| Crystal | Space group | Functional | Result |
|---|---|---|---|
| ThCoSiC | P4/nmm | DFT (r2SCAN) | average Th Bader charge 2.09 e; average Co Bader charge -0.64 e; average Si Bader charge 0.82 e; average C Bader charge -2.28 e |
| monoclinic InSiS3 | C2/m | r²SCAN+rVV10 | average In Bader charge 1.02 e; average Si Bader charge 2.63 e; average S Bader charge -1.22 e |